tantalum vanadium molybdenum silicide (TaVMoSi6) (P2, monoclinic), pressurized to 6 GPa | CHGNet 0.3.0 (machine-learned potential) | volume per atom 13 Å³/atom
rock-salt NaF, uniaxially strained by +2% along [110] | GW (G0W0@PBE) | calculated smallest valence-to-conduction band gap at the same k-point 10.26 eV; vs experimental value: unstrained NaF (Fm-3m): band gap 11.5 eV (approximate)
WMoS2Se2 (Cm, monoclinic) | PBE+D3(BJ) | shortest S nearest-neighbour distance 2.400 angstrom | longest center-to-vertex distance in the S coordination polyhedron 2.415 angstrom
manganese mercury sulfide (MnHg2S3) (I-4m2, tetragonal), (100) biaxial strain, ε = +1% | PBE | maximum spin magnetic moment on a single atom 4.297 μ_B
hafnium vanadium selenide (HfVSe4) (P-3m1, trigonal) | PBE+D3(BJ) | near-Fermi-level density of states (DOS, window half-width ≈ 0.4 eV) 0.463 states/eV per atom | degree of spin polarisation around EF 59.10 % | maximum spin magnetic moment on a single atom 1.222 μ_B
scandium gallium oxide (ScGaO3) (P6_3/mmc, hexagonal) | PBEsol | ρ 4.914 g/cm^3 | mean NN distance 1.968 angstrom | a 3.289 angstrom | lattice constant c 11.73 angstrom | mean Sc-site bond distance (CN = 6) 2.137 angstrom
intermetallic MoCd3 (Pm-3m, cubic) | PET-OMat-S (machine-learned potential) | GH 55.11 GPa | Hill-averaged Young's modulus 142.5 GPa | stiffness matrix element C11 157.2 GPa | stiffness matrix element C12 93.83 GPa | stiffness matrix element C44 79.85 GPa | Poisson's ratio from the Hill-averaged bulk and shear moduli 0.293
ZrTiC2 (Pmmn) | PW91 | near-Fermi-level density of states (DOS, window half-width ≈ 0.2 eV) 0.151 states/eV per atom
indium selenide (InSe), atomically thin sheet | vdW-DF-C09 | IP 6.1 eV
lead indium zirconium oxide (PbIn2ZrO6) (R32, rhombohedral) | r2SCAN | direction-averaged hole mass mh (harmonic mean) 2.046 m_e
magnesium zinc oxide (MgZnO2) (P3m1, trigonal), (0001) biaxial strain, ε = -2% | LDA | volume per atom 11 Å³/atom
barium strontium titanium oxide (BaSrTi2O6) (Cm, monoclinic), (001) biaxial strain, ε = -1.5% | PBE | longest center-to-vertex distance in the Sr coordination polyhedron 2.941 angstrom | lattice strain perpendicular to the (001) planes 2.750 %